Simulation summary

When N diffusing interstitially in zinc blende aluminium arsenide (q = -1) is calculated with HSE06, the migration barrier for 3D percolation is 1.70 eV. When H migration by the interstitial mechanism in La2O3 (space group P-3m1) (hexagonal, charge +1) is calculated with r2SCAN, the migration energy in the (0 0 1) plane is 0.45 eV and the upper limit of the migration energy for three-dimensional diffusion is 0.63 eV. When vanadium diffusing interstitially in zinc blende boron monoarsenide (q = +1, unpaired electrons: 2) is calculated with HSE06 (remark: this method missed its lab check), the migration energy Em for 3D transport is 2.48 eV. We ran r2SCAN on O diffusion via vacancies in bixbyite scandium sesquioxide (q = +2) (remark: not checked against measurements) and found that its 1NN hop barrier (d = 2.73 Å) is 0.94 eV. When vacancy-assisted diffusion of substitutional B on C sites in 4H-carborundum (q = -1) is calculated with HSE06 (remark: this method missed its lab check), the diffusion barrier in the (0 0 1) plane is 4.17 eV. When Ti migration by the interstitial mechanism in SnO2 (rutile, charge +3, unpaired electrons: 1) is calculated with RPA+ on r2SCAN's orbitals (remark: At the lowest form or the saddle a carrier is only weakly bound, and spreads over much of the supercell; r2SCAN's gap at that k-point is only 0.37 eV in one structure, and the RPA is unsure at small gaps; r2SCAN's own value at that k-point differs by 0.65 eV from that with the cell's usual sampling, so the defect's levels disperse or its state differs; The program warned of lost_moment; this method missed its lab check), the activation energy for migration along [0 0 1] is 0.88 eV. We ran HSE06 on a learned potential's paths on Cd diffusion via vacancies in Cd8Te7Se (space group F-43m) (ion charge: 2, path: the easiest) and found that its E_mig is 0.93 eV. We ran r2SCAN on Co migration by the interstitial mechanism in WS2 (bulk 2H, charge 0, unpaired electrons: 1) (remark: this method missed its lab check) and found that its diffusion barrier in the (0 0 1) plane is 1.02 eV. We ran RPA+ on HSE06's orbitals on N migration by the interstitial mechanism in ZnSe (zinc-blende, charge +1, unpaired electrons: 2) (remark: If the spin changes on the way, to 0 unpaired electrons, the barrier in r2SCAN could be as low as 0.99 eV; If the spin changes on the way, to 0 unpaired electrons, the barrier in HSE06 could be as low as 1.06 eV; In r2SCAN, in the smaller cell, this record's own spin lies at only 0.99 eV at the highest saddle of the path with 0 unpaired electrons; this method missed its lab check) and found that its migration energy Em for 3D transport is 1.38 eV. We ran r2SCAN on Sn migration by the interstitial mechanism in ZnS (space group F-43m) (zinc-blende, charge +2) (remark: In r2SCAN a form with the displaced host atom further from the guest, or the host further rearranged, lies up to 0.2 eV below the lowest compact form) and found that its migration barrier for 3D percolation is 0.34 eV. When Si migration by the interstitial mechanism in GaN (wurtzite, charge +2) is calculated with RPA+ on r2SCAN's orbitals (remark: In r2SCAN a form with the displaced host atom further from the guest, or the host further rearranged, lies up to 0.3 eV below the lowest compact form; this method missed its lab check), the diffusion barrier in the (0 0 1) plane is 1.11 eV. We ran RPA+ on r2SCAN's orbitals on Li diffusing interstitially in orthorhombic yttrium(III) fluoride (q = +1) (remark: this method missed its lab check) and found that its activation energy for migration along [0 1 0] is 1.13 eV. We ran RPA+ on r2SCAN's orbitals on vacancy-assisted diffusion of substitutional In on Hf sites in polar orthorhombic hafnium(IV) oxide (q = -5) (remark: The guest and the vacancy have formal charges of one sign, so they may repel, and be kept together only by the definition; The r2SCAN search in 96 sites also met a path whose top is at only about 2.2 eV; this method missed its lab check) and found that its diffusion barrier in the (0 1 0) plane is 2.84 eV. When Co diffusing interstitially in monoclinic zirconium(IV) oxide (q = +2, unpaired electrons: 1) is calculated with HSE06 (remark: If the spin changes on the way, to 3 unpaired electrons, the barrier in r2SCAN could be as low as 2.90 eV; If the spin changes on the way, to 3 unpaired electrons, the barrier in HSE06 could be as low as 2.59 eV), the migration barrier Em in the [1 0 1] direction is 3.14 eV. We ran CCSD(T) embedded in RPA+ on N migration by the vacancy mechanism in SrTiO3 (tetragonal, on O's site, paired with a vacancy of O, charge +1) (remark: The test that the top is a first-order saddle didn't settle; this method missed its lab check) and found that its migration energy Em for 3D transport is 1.34 eV. We ran HSE06 on H migration by the interstitial mechanism in ZnO (space group P63mc) (wurtzite, charge +1) and found that its migration barrier for 3D percolation is 0.74 eV.